DFT results

- F⁻ attack on SiH$_{2}$(OH)–OSiH$_{3}$ (molecular model of hydrogen silsesquioxane) in water with cleavage of the Si–O bond, 3 further explicit waters, etchant at 1 mol/L, associative path: DLPNO-CCSD(T)/CBS//B3LYP-D4 plus ωB97M-V/SMD solvation (remark: this method missed its lab check; rough, as its top isn't a saddle) ΔG‡(25 °C, largest rise from reactants or any earlier minimum) 65.3 kJ/mol, base-10 logarithm of the per-bond Eyring rate in s⁻¹ at 25 °C and an etchant concentration of 1 mol L⁻¹ 1.4
- a-SiO$_{2}$ (normal density, bond-switching model), one NH3 molecule, at one cell's lowest site, centred 2.28 Å from the nearest atom of the undisturbed glass, closest contact N to Si 2.03 Å: PBE0-D3(BJ) on r2SCAN+rVV10 geometries (remark: not checked against measurements; the glass is a bond-switching model) ΔE$_{sol}$ (free gas → dissolved state, negative if exothermic) -0.85 eV
- 3-layer InSe with AbbA BccB CaaC stacking, sites lettered from the bottom, anions in capitals, in an applied vertical field D/ε0, positive upward, atoms held fixed, steps are vacuum above minus below, without the applied field's own drop: LDA (remark: not checked against measurements) potential step under an external out-of-plane electric field of 2 V/nm 4357.0 mV
- amorphous oxide with a metal composition of In:Ga:Zn = 2:1:1, O atom (bonded to 2 In and 2 Ga at 1.88 to 2.51 Å), defect-free, quenched sample 4: r2SCAN with semicore states (remark: such values missed their lab check; a learned potential made the glass; the sign means little, as η is near 1) ¹⁷O QCC (C_Q) 2.72 MHz
- gaseous Ir(EtCp): PW6B95-D3(BJ)//ωB97X-D3(BJ) (remark: strong spin-orbit coupling is left out) singlet–triplet gap (E$_{S}$ − E$_{T}$) 19.2 kJ/mol
- β-Si$_{3}$N$_{4}$(0001) with NH$_{2}$ at 6.0 × 10¹⁴ cm⁻² and NH at 6.0 × 10¹⁴ cm⁻², reaction N-SiH2I* + H → N-SiH2* + HI (ligand's removal by a hydrogen atom; following N-H* + SiH2I2 → N-SiH2I* + HI; the grafted Si is bonded to one NH of the surface), 1.50 nm² cell: transition-state theory on HSE06-D3(BJ)//r2SCAN+rVV10 with a ωB97M-V cluster correction (remark: not checked against measurements; the products lie above the transition state; the saddle may be that of another motion) log10(r/s⁻¹) per free site from the gas at 1 Torr and 100 °C 3.0, log10(r/s⁻¹) per free site from the gas at 1 Torr and 200 °C 3.7, log10(r/s⁻¹) per free site from the gas at 1 Torr and 300 °C 4.2, log10(r/s⁻¹) per free site from the gas at 1 Torr and 400 °C 4.5
- bare Ru(0001), reaction Ru(chd)(CO)3 → Ru(chd)(CO)2* + CO* (Ru(chd)(CO)3 = tricarbonyl(1,3-cyclohexadiene)ruthenium) at a full inhibitor layer of acetylacetone (enol) (bound by Hacac → C5H7O2* + ½ H2; 2.5 per nm²), 1.57 nm² cell: r2SCAN+rVV10 (remark: the inhibitors move aside, over an unknown barrier) Bader charge of the reacting C atom at the transition state 0.54 e
- clean amorphous InGaZnO$_{4}$, surface O atom (bonded to Ga, and to C of the adsorbate; 0.3 Å below the adsorbate-free surface's top heavy atom) beside reacted CF2 (split into CF (on Ga and O) and F (on Ga and Zn)), coverage 0.86 per nm²: r2SCAN+rVV10 (remark: one small patch, and a learned potential made the glass; other products may be lower) O–Ga bond length 2.03 Å, interatomic distance of the O-C bond (substrate to adsorbate) 1.22 Å
- an extra O atom in amorphous TiSi, mean over cells: r2SCAN (remark: not checked against measurements; a site's energy may be too low, if the glass itself settled; a most stable site has a host atom moved to another place, and a lower one may have been missed; a learned potential made the glass) zero-point correction to the solution energy at the most stable site (from triplet O2 gas) 0.03 eV, zero-point correction to the activation energy of diffusion -0.02 eV
- reaction GeCl$_{3}$I(g) + e⁻ → GeCl$_{2}$I⁺(g) + Cl(g) + 2e⁻: ωB97M-V//ωB97X-D3(BJ) (remark: not checked against measurements) 0 K thermochemical threshold energy 11.82 eV
- the reaction CH3CCH2* → CH2CCH2* + H* on Mo/N-terminated β-Mo2N(001): rev-vdW-DF2 (remark: this method missed its lab check) intrinsic activation energy of the surface step, from the adsorbed reactant 0.25 eV
- gas-phase reaction MoOBr4 + NH3 → MoOBr3(NH2) + HBr: PBE0-D3(BJ) (remark: not checked against measurements) reaction enthalpy ΔH$_{r}$ at T = 298 K 31.6 kJ/mol, reaction entropy change at 298 K, 1 bar 13 J/(mol K)
- superlattice of alternating rutile TiO$_{2}$ and GeO$_{2}$ layers in the (101) orientation, 2 and 1 cation planes in turn, stress-free, space group P21/c, the ideal rutile cell's axes: LDA (remark: the same calculation in PBEsol on the r2SCAN+rVV10 structure missed its lab check) ε$_{∞}$ along a 5.95, bb component of the electronic dielectric tensor 6.11, high-frequency dielectric constant along c 7.00
- clean copper (111) surface, ordered monolayer of the phosphonic acid C11H26NO3P (R-PO(OH)2 → RPO3H* + ½ H2, R = 11-aminoundecyl), 4.55 molecules per nm², 1 per cell: BEEF-vdW on rev-vdW-DF2 geometries (remark: this kind of calculation missed its lab check; such changes were mostly too negative) coating-induced work function change -0.32 eV
- CF adsorbate on a bare silicon (100) substrate, p(2×2) buckled-dimer surface, coverage 0.85 per nm², intact: r2SCAN+rVV10 (remark: this method missed its lab check; at best metastable, as a reacted form is lower in r2SCAN+rVV10) E$_{slab}$+ads − E$_{slab}$ − E$_{ads}$,free -3.58 eV
- an isolated pair of neutral Ti and Ga atoms, lowest electronic state found, relative to the separate atoms: scalar-relativistic ωB97M-V (remark: not checked against measurements) V(r = 2 Å) 0.818 eV, V(r = 2.2 Å) -0.243 eV
- gaseous Se(SH)2: PBE0-D3(BJ) dipole moment μ 0.04 D, HOMO eigenvalue -7.25 eV, calculated HOMO–LUMO gap 5.51 eV, E$_{ZPE}$ 51.5 kJ/mol, S°_298 313 J/(mol K), harmonic ν̃ of the most intense IR band 385 cm⁻¹
- amorphous TiO$_{2}$ with 4.1 OH/nm², reaction BuSH → SBu* + H* (by S-H scission; BuSH = butanethiol), 1.46 nm² cell: ωB97M-V//r2SCAN+rVV10 (remark: not checked against measurements; one patch of a glass that a learned potential made; the product is barely a minimum) reaction energy to the adsorbed products, relative to the separated reactants -0.67 eV
- reaction SiH2Cl2* → SiHCl2* + H* on Si-terminated CoSi2(111) precovered with 6.3 CH2CHCH2 per nm², 1.12 nm² cell: RPBE//rev-vdW-DF2 (remark: the surface itself rearranges; the search may have missed a lower arrangement of the layer; the barrier may be too low, as DFT didn't follow the whole path; a lower path may have been missed; the reactant is unbound in this method, so this means little) intrinsic activation energy of the surface step, from the adsorbed reactant 2.72 eV
- bare TiN(100), reaction Mo(PhEt)2 → C16H19Mo* + H* (by C-H scission, on the surface's metal atoms; Mo(PhEt)2 = bis(ethylbenzene)molybdenum) at a full inhibitor layer of ethanol (bound by EtOH → C2H5O* + ½ H2; 6.7 per nm²), 1.78 nm² cell: optB88-vdW//r2SCAN+rVV10 (remark: not checked against measurements; other bonds change too) reaction energy to the adsorbed products, relative to the separated reactants 1.82 eV
- monoclinic HfO2 (P21/c), interstitial Ag, net spin 0 μB at charge +3 and 1 μB at charge +2: HISS (remark: the host also self-traps holes; such barriers missed their lab check, and real ones can be far lower) height of the crossing point above the initial-state minimum in the configuration coordinate diagram, hole capture at q = +2 0.02 eV, Marcus-theory energy barrier to hole capture, initial charge +2 0.01 eV
- amorphous Al$_{2}$O$_{3}$ with 7.2 OH/nm², reaction O-H* + MoO2Cl2 → O-MoO2Cl* + HCl at a full inhibitor layer of dichlorodimethylsilane (bound by SiMe2Cl2 + H* → SiC2H6Cl* + HCl; 3.6 per nm²), less one molecule per cell,, 1.11 nm² cell: r2SCAN+rVV10 (remark: one patch of a glass that a learned potential made; the slab has a lower form) interatomic distance between the reacting hydrogen and chlorine atoms at the transition state 1.41 Å, interatomic distance between the reacting molybdenum and oxygen atoms at the transition state 1.95 Å, interatomic distance between the reacting oxygen and hydrogen atoms at the transition state 1.48 Å, interatomic distance between the reacting molybdenum and chlorine atoms at the transition state 2.76 Å
- amorphous oxide with a metal composition of In:Ga:Zn = 4:1:1, O atom (of a hydroxyl; neighbours Ga at 1.85 Å (which has 4 O), In at 2.16 Å (4 O); H at 1.007 Å; 1.01 Å from the defect) at an O vacancy holding two H (charge +2; as one H on metal and a hydroxyl; the missing O was bonded to 2 In, 1 Ga and 1 Zn; nearest metals In at 1.6 Å, Ga at 2.4 Å, In at 2.5 Å, Zn at 2.8 Å and In at 3.7 Å): r2SCAN ΔSCF (remark: a learned potential made the glass; without the cell's charged background, about 0.2 eV higher per unit of positive charge) core-electron binding energy shift ΔCEBE of O 1s from the O mean in the defect-free film 1.37 eV
- O-site N dopant in amorphous InGaZnO (In/Ga/Zn = 4/2/3), at an O site originally bonded to Ga at 1.85 Å, In at 2.09 Å, In at 2.14 Å, Fermi level at the conduction band minimum, against ½N2 and ½O2: HISS (remark: a learned potential made the glass; not checked against measurements, and a related check on crystals missed; one site in one model) ΔE$_{f}$ (charge +1) 6.46 eV
- dissociation of adsorbed CoH(PF$_{3}$) into adsorbed Co(PF$_{3}$) and H on Co(0001): harmonic transition-state theory on r2SCAN+rVV10//rev-vdW-DF2 (remark: the same calculation in rev-vdW-DF2 missed its lab check on barriers; a bond is so stretched that an adsorbate may be little more than its pieces; a ligand is bound by another atom than usual) log10 of the reverse rate constant in s⁻¹ at 300 °C, per site at unit coverages 11.3
- hydrogenated amorphous carbon (a-C:H, 36 at.% H, C$_{96}$H$_{54}$ cell), one Kr atom, at one cell's lowest site, centred 2.38 Å from the nearest atom of the undisturbed glass, closest contact Kr to H 2.60 Å: r2SCAN on r2SCAN+rVV10 geometries (remark: not checked against measurements; the glass is a bond-switching model) ΔE$_{sol}$ (free gas → dissolved state, negative if exothermic) 0.43 eV
- AlN(0001) with 3/4 ML NH$_{2}$ and 1/4 ML NH$_{3}$ on the top-layer Al atoms, reaction N-H* + Ru(EtCp)(dmpd) → N-Ru(dmpd)* + EtCpH (Ru(EtCp)(dmpd) = (2,4-dimethylpentadienyl)(ethylcyclopentadienyl)ruthenium), 1.00 nm² cell: optB88-vdW//r2SCAN+rVV10 (remark: r2SCAN+rVV10 missed its lab check on barriers; crowded by its periodic images; the polar slab has an unscreened field) activation energy from the adsorbed state 3.13 eV, saddle-point energy relative to the isolated reactants 2.15 eV
- tungsten trioxide (No. 14), point defect Ti$_\text{i}$: r2SCAN with HSE06 band edges + a hydrogenic model with r2SCAN's band mass (remark: a lower state may be missing; less sure for a partly filled d or f shell; the host's gap is unsure) (1+/0) charge transition level above the VBM 3.09 eV, (1+/0) charge transition level below the CBM 0.01 eV
- first intermediate of Si-N bond cleavage by H$_{3}$PO$_{4}$ in the silicon nitride cluster model Si(NHSiH$_{3}$)(NH$_{2}$)$_{2}$-NHSiH$_{3}$ in water, 3 further explicit waters, etchant at 1 mol/L, associative path; at this point: adduct: ωB97M-V/SMD//B3LYP-D4 Wiberg index of the scissile Si–N bond to the leaving group 0.72, intrinsic atomic orbital partial charge on the central silicon atom 1.71 e, q$_{IAO}$(leaving N) -1.16 e, Si-O WBO (newly formed bond) 0.47
- gas-phase silylation reaction B(CH$_{3}$)$_{3}$ + SiH$_{4}$ → CH$_{3}$B(CH$_{3}$)SiH$_{3}$ + CH$_{4}$: transition-state theory with Eckart tunneling on ωB97M-V//ωB97X-D3(BJ) (remark: not checked against measurements) log₁₀ of the second-order rate constant (cm³ molecule⁻¹ s⁻¹) in the infinite-pressure limit at 100 °C -32.2, log₁₀ of the second-order rate constant (cm³ molecule⁻¹ s⁻¹) in the infinite-pressure limit at 200 °C -28.2, log₁₀ of the second-order rate constant (cm³ molecule⁻¹ s⁻¹) in the infinite-pressure limit at 300 °C -25.5, log₁₀ of the second-order rate constant (cm³ molecule⁻¹ s⁻¹) in the infinite-pressure limit at 400 °C -23.5
- carbon (No. 227), under a constant hydrostatic tension of 2 GPa, in tension along [100], other stresses relaxed, stress and strain counted from the hydrostatic state: PBEsol (remark: not checked against measurements) tensile σ$_{ideal}$ (first true-stress peak) 210.2 GPa, engineering strain at the peak of the tensile stress–strain curve 37.5 %
- hexagonal boron nitride, point defect La$_\text{B}$: HSE06 (remark: this charge state isn't settled) distance between La and its nearest neighbor N in the -2 charge state 2.31 Å, lanthanum displacement from the lattice site in the -2 charge state 1.27 Å